Formula, Symmetry, Functional, Result
triclinic Cs2Ru(NO)(C2O4)Cl3, P-1, r2SCAN, formation energy -1.34 eV atom⁻¹
orthorhombic La3RuAu2, Cmmm, r2SCAN, La 5d PDOS per atom integrated over occupied states 2.2; occupied La 5d band center relative to the Fermi level -2.38 eV; La 4f PDOS per atom integrated over occupied states 0.2; occupied La 4f band center relative to the Fermi level -1.90 eV; Ru 4d PDOS per atom integrated over occupied states 7.4; occupied Ru 4d band center relative to the Fermi level -1.74 eV
Heusler MgNi2In, Fm-3m, r2SCAN, elastic constant C11 141 GPa; elastic constant C12 112 GPa; elastic constant C44 87.9 GPa
tetragonal RuIr3Ga4, I4/mmm, r2SCAN, reflectivity at 450 nm 47 %; reflectivity at 550 nm 43 %; reflectivity at 633 nm 45 %; reflectivity at 650 nm 46 %
GdCu4In, F-43m, r2SCAN, first-neighbor distance r(Cu–Cu) 2.54 angstrom; minimum Cu–In interatomic distance 2.99 angstrom; minimum Gd–Cu interatomic distance 2.99 angstrom
triclinic TlMoCl5, P-1, r²SCAN+U+rVV10, effective mass of electrons 1.50 m_0
rhombohedral AcSAt, R-3m, r²SCAN+rVV10, minimum Ac–S interatomic distance 2.93 angstrom; minimum Ac–At interatomic distance 3.56 angstrom
monoclinic KHgIBr2, P21/m, r²SCAN+rVV10 shifted to the HSE06 gap, refractive index n (λ → ∞) 1.99; ion-clamped dielectric constant 3.95; refractive index at 589 nm 2.09; static electronic birefringence 0.237; birefringence at a wavelength of 589 nm 0.305; Abbe value 12